formula & space group & system & theory & remark & result \\
\hline
AgCd2InS4 & I-42m & - & r2SCAN & - & ρ 4.79 g/cm3; formation energy ΔE$_{cp}$ relative to the most competing phases 2 meV/atom; cohesive energy 3.08 eV atom⁻¹ \\
LuGa$_7$(BF$_4$)$_8$ & I$\bar{4}$2m & - & r2SCAN & - & enthalpy of formation -2.64 eV atom⁻¹ \\
Ca$_2$Zr$_3$O$_8$ & C2/m & neutral O vacancy & r2SCAN & - & change in total cell magnetization due to one vacancy 0.00 μB \\
Au$_7$CdAl$_2$ & P2$_1$ & - & r2SCAN & - & bulk modulus B$_0$ 115 GPa \\
Mg5Hf3 & P4/mmm & (001) surface & r2SCAN+rVV10 & - & surface energy 0.92 J/m^2 \\
ScHf$_3$S$_6$ & C2/m & (1 3 1) facet & r2SCAN+rVV10 & - & vacuum work function 3.74 eV \\
Sc$_2$Ir$_2$Al & Immm & - & r2SCAN & - & enthalpy of formation -1.03 eV atom⁻¹ \\
CdBeGe2N4 & I-4 & (110) surface & r2SCAN & - & surface energy 1.72 J/m^2 \\
IrSb2 & P21/c & - & r2SCAN & - & atomic volume 22.4 Å³/atom \\
Ag2ZnSiTe3S & Cm & - & r2SCAN & - & G 17 GPa; Young's modulus of elasticity 46 GPa \\
Bi2NiO6 & P42/mnm & (110) surface & r2SCAN & - & surface energy 0.81 J/m^2 \\
HgGe$_2$O$_5$ & P$\bar{1}$ & (0 1 1) facet & r2SCAN & - & surface energy 0.72 J/m^2 \\
Nd$_2$MnN$_3$ & Immm & - & r2SCAN & 4f moments left out & largest atomic magnetic moment 2.86 μB; J$_s$ 0.00 T; energy by which FM order is favored over the best competing order -191 meV per magnetic atom \\
CsSmSiS$_4$ & P2$_1$2$_1$2$_1$ & - & HSE06 & 4f levels left out & computed direct band gap 3.91 eV; computed electronic band gap E$_g$ with SOC included 3.88 eV \\
TiSnO$_4$ & Cmmm & - & HSE06 with spin-orbit coupling where it matters, over all directions & - & CBM effective mass 0.71 m₀ \\
MgMnTe$_2$ & Pna2$_1$ & - & r2SCAN+rVV10 & - & magnetization M 0.00 Bohr magnetons per atom \\
HfTi3C4 & R-3m & - & r2SCAN & - & ρ 7.15 g/cm3; formation energy ΔE$_{cp}$ relative to the most competing phases 38 meV/atom; cohesive energy 7.33 eV atom⁻¹; DOS at the Fermi level 0.13 per eV per atom \\
hexagonal ZrRuP & - & (11$\bar{2}$1) facet & r2SCAN & - & surface energy 1.76 J/m^2 \\
NiAuIn$_2$ & P$\bar{3}$m1 & (10$\bar{1}$0) facet & the study of adsorption in HSE06 (starting from r2SCAN's structures) & - & HSE06-calculated hydrogen adsorption energy ΔE_H -0.249 eV; E$_{ads}$ of CO (HSE06) -0.96 eV; difference in adsorption energy (H minus CO) at the HSE06 level 0.71 eV \\
Ge3SbTe6 & P21/m & - & r2SCAN+rVV10 & - & G 14 GPa; Young's modulus of elasticity 36 GPa \\
Zr$_3$N$_2$ & R$\bar{3}$c & - & RPBE & - & RPBE ΔE$_{ads}$(*H) -0.95 eV; ΔE$_{ads}$(OH) at the RPBE level -2.067 eV; RPBE adsorption energy of H relative to that of OH 1.11 eV \\
Sr$_2$PtGa$_3$ & P$\bar{6}$m2 & - & r2SCAN & - & magnetization M 0.00 Bohr magnetons per atom \\
SnGe$_3$ & P$\bar{4}$m2 & - & r2SCAN+rVV10 & - & G 42 GPa; Young's modulus of elasticity 104 GPa \\
Rb$_2$Se$_3$ & Cmc2$_1$ & - & HSE06 & - & computed bandgap 1.57 eV \\
La3Zn11 & Immm & (101) surface & r2SCAN+rVV10 & - & vacuum work function 3.76 eV \\
Fe$_7$Ga(PO$_4$)$_8$ & P1 & - & r2SCAN+U & - & computed direct band gap 3.13 eV; computed electronic band gap E$_g$ with SOC included 3.09 eV \\
Hg$_4$SeS$_3$ & Pmn2$_1$ & neutral Hg vacancy, under mercury-rich conditions & r2SCAN & - & formation energy 1.86 eV \\
AgHgSe & C2/m & (021) surface & r2SCAN & - & surface energy 0.25 J/m^2 \\
CdMoTeO6 & P-421m & - & r2SCAN+rVV10 & - & enthalpy of formation -1.68 eV atom⁻¹ \\
Li$_5$InSn & R3m & (0001) facet & r2SCAN & - & surface energy 0.58 J/m^2 \\
Sc$_{11}$W$_{12}$MoO$_{48}$ & P2/m & - & r2SCANh & - & atomic volume 11.6 Å³/atom \\
Zr$_{54}$Os$_{17}$ & Immm & (2 1 1) facet & r2SCAN & - & surface energy 1.95 J/m^2 \\